Computed values

formula  symmetry  case  theory  remark  result
rhombohedral Sr4Te3  R-3m  neutral Te self-interstitial (Te_{i}), 28 atoms per supercell  r2SCAN  -  maximum change in position of a host atom 0.076 Å
V11Fe  Immm  (001) surface, 6.2 Å film  r2SCAN+rVV10  -  E_surf 3.16 J m-2
RuRhNiAl3  P4mm  Ge substituting for Al (next to 6 Al, 4 Ni and 4 Ru), 1 in 12  PBEsol  -  substitution energy E_sub 0.74 eV
orthorhombic Mg3CdSn2O8  Imm2  neutral missing O atom (v_{O}) (next to 1 Cd, 1 Mg and 2 Sn), pure-element reservoirs, 28-atom supercell  PBEsol+D3  doubtful: it includes the strain energy of another functional's geometry  defect formation enthalpy ΔH_f 3.91 eV
Mg3FeAl9Si5  P-62m  Cd substituting for Al (3-fold site), 1 in 18  AM05  -  DOS within ~0.4 eV of E_F 0.245 states/eV per atom
hexagonal Ti2Ge(11-20) surface  P63/mmc  film 13.4 angstroms in thickness  r2SCAN-L  -  calculated bandgap energy 0.00 eV
Mn  P63/mmc  (0001) surface, 5.9 Å film  HSE06  doubtful: it includes the strain energy of another functional's geometry  E_surf 3.33 J m-2
Au3Ag2In3  C2/m  Mg substituting for In (next to 4 Ag and 6 Au), 1 in 9  HSE06  doubtful: it includes the strain energy of another functional's geometry  substitution energy E_sub -0.79 eV
tetragonal PdNi4AlP  P4/mmm  Ga on the Al site (Ga_{Al}), 1 of 4 replaced  HSE06  -  DOS within ~0.4 eV of E_F 0.139 states/eV per atom
cubic Ca2Rh(111) surface  Fm-3m  film 7.9 angstroms in thickness  r2SCAN+D3(BJ)-ATM+SOC  -  work function φ 2.53 eV
trigonal Ti2CoNi2Si4(11-20) surface  P3m1  film 3.8 angstroms in thickness  r2SCAN  -  E_surf 2.08 J m-2
RhAl3  P63/mmc  (11-20) surface, 8.5 Å film  HSE06  -  DOS within ~0.2 eV of E_F 0.227 states/eV per atom
orthorhombic Ni3CuAl2  Cmmm  neutral missing Al atom (v_{Al}), 36 atoms per supercell  r2SCAN  -  average outward relaxation of the first-neighbor shell around the defect -0.035 Å; maximum change in position of a host atom 0.212 Å
monoclinic HfTi5C3  C2/m  Zr on the Hf site (Zr_{Hf}), 1 of 4 replaced  PET-MAD-S 1.6 (machine-learned potential)  -  substitution energy E_sub 0.18 eV
orthorhombic MgZrNi2Bi2  Fdd2  Nb on the Zr site (Nb_{Zr}), 1 of 4 replaced  r2SCAN  -  cell length a 8.770 Å; lattice parameter b 8.766 Å; unit-cell parameter c 12.40 Å; ⟨d_NN⟩ (dopant site, 4-fold coordination) 2.561 Å; relative change in volume per atom -0.833 %
pyrite PdN2  Pa-3  (001) surface, 12.1 Å film  vdW-DF-C09  doubtful: it includes the strain energy of another functional's geometry  E_surf -0.08 J m-2
cubic MnRhCoGe  F-43m  -  HSE06  -  elastic modulus C44 100.1 GPa; largest local magnetic moment (spin contribution) 3.961 μ_B; Hill-averaged Poisson ratio 0.294
hexagonal Ti3Ni2Au3  P-62m  Hf on the Ti site (Hf_{Ti}), 1 of 9 replaced  r2SCAN  doubtful: the average over energy may be far from the value at the Fermi level itself, and can even change the other way  DOS within ~0.4 eV of E_F 0.736 states/eV per atom
rhombohedral RbTlI2  R3m  -  PBEsol  without LO-TO splitting  ω_max(Γ) 80 cm-1
Rh2O3  Pbcn  (100) surface, 14.5 Å film  HSE06  -  average nearest-neighbor distance 1.980 Å; film thickness measured between the outermost atomic centers 12.93 Å; shortest interatomic distance 1.952 Å
rhombohedral Pt3Ag2  R-3m  -  EAM (force field)  -  cell volume per atom 15.3 Å^3/atom
tetragonal ordered Mg0.5Zn0.5La  P4/mmm  -  PBEsol  -  Debye temperature from elastic constants 217.2 K
Tl2ZnSnSe4  I-42m  -  HSE06  -  cell length a 8.197 Å; unit-cell parameter c 6.681 Å; crystallographic density D_x 6.723 g/cm3; average nearest-neighbor distance 2.731 Å; shortest interatomic distance 2.524 Å
α-PbO2  Pbcn  Lu substituting for Pb, 1 in 16  r2SCAN  -  net spin magnetic moment per cell 1.021 μ_B; largest local magnetic moment (spin contribution) 0.468 μ_B